DFT results

r2SCAN+rVV10 gives tetragonal LiHgAsS<sub>4</sub> [I-4] a calculated band gap of 2.29 eV.
r²SCAN gives a (211)-oriented surface of antiperovskite Fe<sub>3</sub>PdN a surface energy σ of 1.99 J/m^2.